Computed values

We ran DFT (r2SCAN) on Y2IrGe2 (C2/m, monoclinic) and found that its calculated bandgap energy is 0.00 eV.